Calculated properties

[scalar-relativistic r2SCAN] isolated neutral Kr–In atom pair, lowest electronic state found, unrestricted calculation: mean-square total spin ⟨S²⟩ at a distance of 0.7 Å = 3.76, mean-square total spin ⟨S²⟩ at a distance of 0.8 Å = 0.77, mean-square total spin ⟨S²⟩ at a distance of 0.9 Å = 0.76, mean-square total spin ⟨S²⟩ at a distance of 1 Å = 0.76, mean-square total spin ⟨S²⟩ at a distance of 1.1 Å = 0.76, mean-square total spin ⟨S²⟩ at a distance of 1.2 Å = 0.76
[scalar-relativistic r2SCAN] isolated neutral Cd–Hf atom pair, lowest electronic state found, unrestricted calculation: mean-square total spin ⟨S²⟩ at a distance of 1.5 Å = 6.01, mean-square total spin ⟨S²⟩ at a distance of 1.6 Å = 6.01, mean-square total spin ⟨S²⟩ at a distance of 1.8 Å = 6.01, mean-square total spin ⟨S²⟩ at a distance of 2 Å = 6.01, mean-square total spin ⟨S²⟩ at a distance of 2.2 Å = 2.22, mean-square total spin ⟨S²⟩ at a distance of 2.4 Å = 2.21
[scalar-relativistic r2SCAN] isolated neutral Sr–Pd atom pair, lowest electronic state found, unrestricted calculation: mean-square total spin ⟨S²⟩ at a distance of 0.7 Å = 2.01, mean-square total spin ⟨S²⟩ at a distance of 0.8 Å = 0.00, mean-square total spin ⟨S²⟩ at a distance of 0.9 Å = 0.00, mean-square total spin ⟨S²⟩ at a distance of 1 Å = 0.00, mean-square total spin ⟨S²⟩ at a distance of 1.1 Å = 0.00, mean-square total spin ⟨S²⟩ at a distance of 1.2 Å = 0.00
[scalar-relativistic r2SCAN] isolated neutral Ge–Tl atom pair, lowest electronic state found, unrestricted calculation: mean-square total spin ⟨S²⟩ at a distance of 2.4 Å = 3.76
[scalar-relativistic r2SCAN] isolated neutral F–Ti atom pair, lowest electronic state found, unrestricted calculation: mean-square total spin ⟨S²⟩ at a distance of 0.125 Å = 0.75, mean-square total spin ⟨S²⟩ at a distance of 0.15 Å = 0.75, mean-square total spin ⟨S²⟩ at a distance of 0.2 Å = 0.75, mean-square total spin ⟨S²⟩ at a distance of 0.25 Å = 0.75, mean-square total spin ⟨S²⟩ at a distance of 0.3 Å = 0.75, mean-square total spin ⟨S²⟩ at a distance of 0.35 Å = 0.75
[scalar-relativistic r2SCAN] isolated neutral O–Kr atom pair, lowest electronic state found, unrestricted calculation: mean-square total spin ⟨S²⟩ at a distance of 1.6 Å = 0.00, mean-square total spin ⟨S²⟩ at a distance of 1.8 Å = 0.00, mean-square total spin ⟨S²⟩ at a distance of 2 Å = 2.01, mean-square total spin ⟨S²⟩ at a distance of 2.2 Å = 2.01, mean-square total spin ⟨S²⟩ at a distance of 2.4 Å = 2.01, mean-square total spin ⟨S²⟩ at a distance of 2.6 Å = 2.01
[scalar-relativistic r2SCAN] isolated neutral P–Pb atom pair, lowest electronic state found, unrestricted calculation: mean-square total spin ⟨S²⟩ at a distance of 0.3 Å = 3.75, mean-square total spin ⟨S²⟩ at a distance of 0.35 Å = 3.76, mean-square total spin ⟨S²⟩ at a distance of 0.4 Å = 3.76, mean-square total spin ⟨S²⟩ at a distance of 0.45 Å = 3.75, mean-square total spin ⟨S²⟩ at a distance of 0.5 Å = 3.76, mean-square total spin ⟨S²⟩ at a distance of 0.6 Å = 0.76
[scalar-relativistic r2SCAN] an isolated pair of neutral Zr and Pd atoms, lowest electronic state found, spin-unrestricted: mean-square total spin ⟨S²⟩ at a distance of 0.7 Å = 2.35, mean-square total spin ⟨S²⟩ at a distance of 0.8 Å = 2.03, mean-square total spin ⟨S²⟩ at a distance of 0.9 Å = 2.03, mean-square total spin ⟨S²⟩ at a distance of 1 Å = 2.03, mean-square total spin ⟨S²⟩ at a distance of 1.1 Å = 2.02, mean-square total spin ⟨S²⟩ at a distance of 1.2 Å = 2.06